Formula & Case & Theory & Remark & Shift of the valence band edge on doping (aligned at the host's cores) [eV] & Spectral weight kept by the valence band edge [%] & Share of the valence band edge on Sc [%] & Shift of the conduction band edge on doping (aligned at the host's cores) [eV] & Spectral weight kept by the conduction band edge [%] & Share of the conduction band edge on Sc [%] \\
\hline
R3m-structured InGaZnO4 with 7.7×10²⁰ Sc atoms per cubic centimeter in place of 6.25% of its Ga atoms & Ga and Zn ordered into separate layers, periodic impurities in the neutral charge state, lattice vectors from r2SCAN before doping, SOC off & LAK on r²SCAN geometries & not checked against measurements & 0.001 & 99 & 0.1 & 0.076 & 98 & 0.5 \\